Computed values

1. AgHg2BS4 (space group I-4, tetragonal): mBJ harmonic average of the effective mass of holes over crystal directions 0.871 m0